Calculated properties

Compound  Space group  System  Functional  Remark  Result
non-crystalline Al$_2$O$_3$ carrying 7.2 fluorine atoms per nm² of surface  -  surface Al atom (bonded to F and 3 O, and to O of the adsorbate; 1.5 Å below the adsorbate-free surface's top heavy atom) beside intact adsorbed acetylacetone (enol), adsorbed at an areal density of 0.90/nm²  HSE06 ΔSCF on r2SCAN+rVV10 geometries  its lab check passed, but had no case like this; one small patch, and a learned potential made the glass; the surface is metastable, as it has a lower form; its calibration, in a metal, may not carry over  Al 2p3/2 core ionization energy (relative to the vacuum level of the surface with no adsorbate, calibrated using one experimental peak) 81.71 eV
a-InGaZnO$_4$ at a low density of 5.24 g/cm³  -  In atom (with a share of the trapped electrons; neighbours O at 2.16, 2.21, 2.29 and 2.62 Å; nearest metal Zn at 3.09 Å; 3.19 Å from the defect) at an O vacancy holding one H (charge -1; as H on metal; the missing O was bonded to 1 In, 1 Ga and 1 Zn; nearest metals Ga at 1.7 Å, Zn at 1.9 Å, Zn at 2.9 Å, In at 3.2 Å and In at 3.6 Å)  r²SCAN  not checked against measurements; a learned potential made the glass; it may ionize in a larger cell; metals trap two of the electrons, and in HSE06 such forms are almost never as stable as charge +1; without the cell's charged background, about 0.2 eV higher per unit of positive charge; with the core hole its sign may differ  In 1s binding energy shift in the initial-state approximation, relative to the In mean in the pristine film -0.18 eV; In 1s binding energy shift without final-state effects, relative to the same atom in the absence of the defect -0.26 eV
non-crystalline Ga-Zn oxide of metal composition Ga:Zn = 1:5  -  Zn atom (with a share of the trapped electrons; neighbours O at 1.95 and 1.96 Å; H at 2.00 Å; nearest metal Zn at 2.46 Å; 1.44 Å from the defect) at an O vacancy holding one H (charge -1; as H on metal; the missing O was bonded to 4 Zn; nearest metals Zn at 1.4 Å, Zn at 1.6 Å, Zn at 1.8 Å, Zn at 2.2 Å and Zn at 3.6 Å)  r²SCAN  a learned potential made the glass; metals trap two of the electrons, and in HSE06 such forms are almost never as stable as charge +1  change in s-orbital occupation in the atomic sphere relative to the same atom in the defect-free structure 0.10
Cl on Se's site in free-standing monolayer SnSe (puckered)  -  -  dielectric-dependent range-separated hybrid r2SCAN  a charge is only barely stable  stable defect charge q (E$_F$ = midgap) 1 e; q$_{max}$ (stable charge states) 1 e; lowest thermodynamically stable charge state -2 e
2L MoSe$_2$ (R-type, AbA BcB → AbA CaC sliding)  -  -4% in-plane biaxial strain, sites labeled bottom to top, uppercase for anions and lowercase for cations  LDA  not checked against measurements  shear domain wall energy (Frenkel-Kontorova model) 1.091 eV/nm; tensile domain wall energy (Frenkel-Kontorova model) 1.716 eV/nm; Frenkel–Kontorova soliton width for a tensile wall 6.73 nm
AlSb  -  point defect Si$_\text{Al}$, q = +1, defect density 1×10²⁰ cm⁻³, without phonon-carrier scattering  PBEsol (partly with r2SCAN force constants) + T-matrix and Boltzmann transport  the same calculation in r2SCAN missed its lab check on dopants that give free carriers; the defect's scattering is probably a little low  avg. phonon-defect scattering rate (ΔIFC only, f = 0.5 THz) 0.0059 ns⁻¹; avg. phonon-defect scattering rate (ΔIFC only, f = 1 THz) 0.16 ns⁻¹; avg. phonon-defect scattering rate (ΔIFC only, f = 1.5 THz) 5.9 ns⁻¹; avg. phonon-defect scattering rate (ΔIFC only, f = 2 THz) 23 ns⁻¹; avg. phonon-defect scattering rate (ΔIFC only, f = 3 THz) 18 ns⁻¹
LuCuSn  P6$_3$/mmc  relaxed using the r2SCAN functional  r2SCAN+SOC  -  resistivity–mean free path product for transport along a, constant-λ approximation 20.2 ×10⁻¹⁶ Ω m²; ρ₀λ product along c (constant mean free path approximation) 35.2 ×10⁻¹⁶ Ω m²; resistivity-mean free path product ρλ in the constant-λ approximation (from the orientationally averaged conductivity) 23.6 ×10⁻¹⁶ Ω m²
pristine Cu(111)  -  reaction SiH3(nBu) → C4H11Si* + H* (by C-H scission; SiH3(nBu) = butylsilane), surface cell area 0.88 nm²  rev-vdW-DF2//r2SCAN+rVV10  r2SCAN+rVV10 missed its lab check on barriers  E$_{TS}$ − E$_{IS}$, with the adsorbed state as initial state (IS) 1.25 eV; transition-state level, with the zero of energy at the separated reactants 0.73 eV